Within r²SCAN, CsVMoO6 (cesium vanadium molybdenum oxide) (No. 74) is found to have a net spin moment of 0.0 μ_B/atom.